DFT results

Q: What does harmonic transition-state theory on optB88-vdW//rev-vdW-DF2 give for the reaction Mo(PhEt)2* → Mo(cyclo[C(CHCH3)CHCHCHCHCH])(PhEt)* + H* on Mo(110) precovered with 4.6 CN per nm² (1.75 nm² cell, PhEt: ethylbenzene) (remark: the same calculation in rev-vdW-DF2 missed its lab check on clean surfaces' barriers; any barrier to entering the layer is left out)?
A: The log10 of the reaction probability per collision from the gas (300 °C, if the layer doesn't block it) is 0.0.

Task: estimate the harmonic transition-state theory on r2SCAN+rVV10//rev-vdW-DF2 result for BH3(ads) → BH2(ads) + H(ads) on acetylacetonate-covered Rh(111) (1.3 ligands/nm²) (1.57 nm² cell, acac: acetylacetonate) (remark: the same calculation in rev-vdW-DF2 missed its lab check on clean surfaces' barriers; any barrier to entering the layer is left out; the slab's lower magnetic state isn't used).
Answer: log10 of the reaction probability per collision from the gas (300 °C, if the layer doesn't block it) 0.0

Q: What does harmonic transition-state theory on RPBE//rev-vdW-DF2 give for the reaction Ru(dmbd)(CO)3* → Ru(dmbd)(CO)2* + CO* on Ru(0001) precovered with 0.6 dmbd per nm² (1.59 nm² cell, dmbd: 2,3-dimethylbutadiene) (remark: may be too fast, as any rise to the separated fragments isn't counted)?
A: The log10 of the reaction probability per collision from the gas (300 °C, if the layer doesn't block it) is -0.7.